At the LDA+SOC level, tetragonal In2SbBi [P4mm, no. 99] shows a DOS within ~0.2 eV of EF of 0.229 states/eV per atom and a ⟨vF⟩ of 5.394 10⁵ m/s.

According to GGA-PBE, Pd2Si [P63/mmc] (at 10 GPa) has a DOS within ~0.2 eV of EF of 0.443 states/eV per atom.

At the r²SCAN level, La2ScTiO6 [Fm-3m] shows a DOS within ~0.2 eV of EF of 0.458 states/eV per atom.

According to r2SCAN+rVV10, tetragonal Pb2BiNbO6 [P4/mmm, no. 123] has a DOS within ~0.2 eV of EF of 0.209 states/eV per atom.

At the GGA-PBE level, CoTa2 [Fm-3m] shows a DOS within ~0.2 eV of EF of 1.096 states/eV per atom, a ⟨vF⟩ of 3.420 10⁵ m/s, a degree of spin polarisation around EF of 16.81 % and a max. atomic spin moment ms of 0.568 μB.

According to r2SCAN+D3(BJ), hexagonal ytterbium [P63/mmc, no. 194] (remark: doubtful) has a DOS within ~0.2 eV of EF of 0.821 states/eV per atom.

At the GGA-PBEsol level, TaNbIr2 [P4/mmm] shows a DOS within ~0.2 eV of EF of 0.772 states/eV per atom.

According to r²SCAN, Tl2DyCuCl6 [Fm-3m] (on the lattice of Cs2DyCuCl6) has a DOS within ~0.2 eV of EF of 0.769 states/eV per atom, a degree of spin polarisation around EF of -100 % and a max. atomic spin moment ms of 4.667 μB.

At the DFT-LDA level, orthorhombic PbSnAsF [Amm2, no. 38] (cell parameters taken from PbSnPF) shows a DOS within ~0.2 eV of EF of 0.336 states/eV per atom and a ⟨vF⟩ of 6.237 10⁵ m/s.

According to GGA-PBEsol, TiTaC2 [R-3m] has a DOS within ~0.2 eV of EF of 0.285 states/eV per atom.

At the rev-vdW-DF2 level, hexagonal ScBN2 [P-6m2, no. 187] (remark: doubtful) shows a DOS within ~0.2 eV of EF of 0.229 states/eV per atom.

According to PBE+D3(BJ)-ATM, trigonal Pt2SnTe6 [P-3m1, no. 164] (ε_[1-100] = -3%, uniaxial) has a DOS within ~0.2 eV of EF of 0.462 states/eV per atom, a strain energy of 5.373 meV/atom and an axial stress under uniaxial loading (tensile positive) of -2.061 GPa.